DFT results

dissociation of adsorbed SiBr$_2$ into adsorbed SiBr and Br on Mo/Si-terminated tetragonal MoSi$_2$(110) by rev-vdW-DF2 → silicon-bromine distance in the activated complex (bond being broken) 4.34 angstrom, modulus of the imaginary harmonic frequency of the transition structure on a rigid slab 33 cm⁻¹, transition-state net Bader charge of the adsorbate -0.71 e, ZPE(TS) − ZPE(reactant state) -0.01 eV